DFT results

[r2SCAN+rVV10] β-Si3N4(0001) (clean surface), etch step CH3F(g) → CH3 (on 1 N) + F (on 1 Si) (CH3F breaking its C-F bond), 1.50 nm² surface cell (remark: not checked against measurements; a lower path may exist; the surface is metastable, as it has a lower form): E_act (adsorbed reactants → TS) = 0.69 eV, ΔE‡ measured from the separated reactants = -0.54 eV, reverse activation barrier = 3.97 eV
[r2SCAN+rVV10] adsorbate-free Si(100) with p(2×2) dimer buckling, reaction PH3 → PH2* + H*, 1.18 nm² supercell (remark: this method missed its lab check on barriers; a lower path may exist): surface reaction barrier starting from the adsorbed state = 0.42 eV, transition-state energy referenced to the reactants at infinite separation = -0.87 eV
[r2SCAN+rVV10] TiN(111), with a full layer of O in the places of the next N, and H on one O in three, reaction O-H* + WF6 → O-WF5* + HF, 0.93 nm² cell (remark: this method missed its lab check on barriers; crowded by its periodic images; the adsorbed molecule is an ion): surface reaction barrier starting from the adsorbed state = 0.63 eV
[rev-vdW-DF2//r2SCAN+rVV10] methyl-terminated amorphous SiO2 with residual OH (2.8 Si-CH3 and 1.4 OH per nm²), a model of SiOCH, reaction OH* + triazole → C2H2N3* + H2O (triazole = 1,2,4-triazole), 1.45 nm² supercell (remark: r2SCAN+rVV10 missed its lab check on barriers; one patch of a glass that a learned potential made; the slab may have a lower form): surface reaction barrier starting from the adsorbed state = 1.45 eV, transition-state energy referenced to the reactants at infinite separation = 0.50 eV
[HSE06-D3(BJ)//r2SCAN+rVV10 with a CCSD(T) cluster correction] 2×1-reconstructed silicon (001) surface passivated with chlorine, reaction GeCl2(g) + Cl* → GeCl3* (insertion in a surface bond) at a surface Ge atom next to Si, 2.36 nm² supercell (remark: not checked against measurements): E_act (adsorbed reactants → TS) = 0.82 eV, E(TS) − E(separated reactants) = 0.43 eV, activation energy of the backward reaction = 1.19 eV, largest energy rise from any state to any later state along the reaction coordinate = 0.82 eV
[ωB97M-V//r2SCAN+rVV10] otherwise H-covered 4H-SiC(0001) with bilayer steps, reaction C2H2(g) → C2H2* (addition to dangling bonds; one C atom bonds to each site) at an atom of a step's edge and a top atom bonded to it (bare C and bare Si), 2.62 nm² cell (remark: r2SCAN+rVV10 missed its lab check on barriers): barrier height referenced to the adsorbed state = 0.18 eV, apparent barrier referenced to separated reactants = -0.50 eV, barrier for the reverse reaction = 2.47 eV
[r2SCAN+rVV10] amorphous WO3 with 4.1 OH/nm² (model of the native oxide on W), reaction O-H* + Ru(cymene)(chd) → O-Ru(chd)(cymene·H)* (Ru(cymene)(chd) = (1,3-cyclohexadiene)(p-cymene)ruthenium), 1.46 nm² supercell (remark: this method missed its lab check on barriers; a lower path may exist; an electron probably moves on adsorption; one patch of a glass that a learned potential made; the adsorbed molecule is an ion): surface reaction barrier starting from the adsorbed state = 2.00 eV
[HSE06-D3(BJ)//r2SCAN+rVV10] amorphous HfO2 surface with an OH density of 6.7 nm⁻², reaction O-H* + GaMe3 → O-GaMe2* + CH4 (GaMe3 = trimethylgallium), 1.19 nm² supercell (remark: r2SCAN+rVV10 missed its lab check on barriers; one patch of a glass that a learned potential made): surface reaction barrier starting from the adsorbed state = 0.64 eV, transition-state energy referenced to the reactants at infinite separation = -0.59 eV
[HSE06-D3(BJ)//r2SCAN+rVV10] amorphous Al2O3 surface with an OH density of 7.2 nm⁻², reaction O-H* + Mo(PhEt)2 → O-Mo(PhEt)(PhEt·H)* (Mo(PhEt)2 = bis(ethylbenzene)molybdenum) at a full inhibitor layer of bis(dimethylamino)dimethylsilane (bound by SiMe2(NMe2)2 + H* → SiC4H12N* + C2H7N; 1.8 per nm²), less one molecule per cell,, 1.11 nm² supercell (remark: not checked against measurements; an unconfirmed saddle; crowded by its periodic images; one patch of a glass that a learned potential made; the slab has a lower form): surface reaction barrier starting from the adsorbed state = 1.93 eV
[RPBE//r2SCAN+rVV10] bare Ru(0001), reaction NH3 → NH2* + H*, 1.01 nm² cell (remark: r2SCAN+rVV10 missed its lab check on barriers): surface reaction barrier starting from the adsorbed state = 1.35 eV, transition-state energy referenced to the reactants at infinite separation = 0.72 eV
[RPBE//r2SCAN+rVV10] bare (110) face of tungsten, reaction Mo(PhEt)2 → C16H19Mo* + H* (by C-H scission; Mo(PhEt)2 = bis(ethylbenzene)molybdenum), 1.13 nm² supercell (remark: r2SCAN+rVV10 missed its lab check on barriers; a lower, reacted state exists; crowded by its periodic images; the adsorbed molecule has a nearly broken bond): surface reaction barrier starting from the adsorbed state = 1.10 eV
[HSE06-D3(BJ)//r2SCAN+rVV10] NH2/OH/NH-terminated amorphous Si2N2O (1.7, 3.4 and 3.4 groups/nm², respectively), reaction N-H* + Si2H6 → N-SiH2(SiH3)* + H2, 1.18 nm² supercell (remark: r2SCAN+rVV10 missed its lab check on barriers; its edge-sharing tetrahedra may be unusually reactive; one patch of a glass that a learned potential made; the slab has a lower form): surface reaction barrier starting from the adsorbed state = 1.58 eV, transition-state energy referenced to the reactants at infinite separation = 1.00 eV